Simulation summary

PbGeSi6 [Cm] / MACE-MPA-0 (machine-learned potential) / formation enthalpy: 0.16 eV atom⁻¹